Computed values

When a (010) slab of titanium palladium silicide TiPdSi2 (P21/m, no. 11) (3.5 Å thin film) is calculated with PET-MAD-S 1.6 (machine-learned potential), the surface energy is 1.33 J/m2.
We ran DFT (PBE) on the neutral silicon vacancy in orthorhombic PtSi (Pnma, no. 62) (32-atom host supercell, Pt-rich regime) and found that its formation energy is -0.64 eV.